At the HSE06 level, the (100) face of MnNi3 in #139 (d_slab = 3.5 Å) (remark: doubtful) shows a work function of 4.24 eV.
At the vdW-DF2 level, Nb substituting for V in VRuPtNi in Pmmm (1 in 8) shows a density of states within about 0.4 eV of the Fermi level of 0.966 states/eV per atom.
At the HSE06 level, the (11-20) face of Mo2CoNi2Si4 in #164 (d_slab = 3.8 Å) shows a density of states within about 0.2 eV of the Fermi level of 0.411 states/eV per atom.
According to PBEsol, AuSn4Sb in #15 has a bulk modulus of 60 GPa.
At the MS1 level, Hf6ZnSn2 in P-62m shows a density of states within about 0.2 eV of the Fermi level of 0.793 states/eV per atom.
At the r2SCAN level, the (11-20) face of TlCdSbBr6 in #149 (d_slab = 14.3 Å) shows an ionization potential of 6.71 eV.
At the PBEsol level, Mn2Co4SiGe in P4/mmm shows a volume of 11.0 Å³/atom.
According to r2SCAN, a neutral Ta-on-W antisite in Ta3W in R-3m (32-atom cell) has a mean outward shift of the defect site's first shell of neighbours of 0.039 Å and a largest shift of a host atom of 0.043 Å.
According to optB86b-vdW, Br substituting for O in CuO in P42/mmc (1 in 16) has a density of states within about 0.4 eV of the Fermi level of 0.569 states/eV per atom.
At the MACE-MPA-0 (machine-learned potential) level, the (110) face of Fe6PtPdNi2 in #99 (d_slab = 7.5 Å) shows a surface energy of 2.01 J/m2.
At the r2SCAN level, the (110) face of Ru2NiAl2 in #107 (d_slab = 6.2 Å) shows a calculated band gap of 0.00 eV.
At the HSE06 level, ordered Hf0.5Ti0.5N in #194 (remark: doubtful: it includes the strain energy of another functional's geometry) shows a formation energy of -1.77 eV/atom.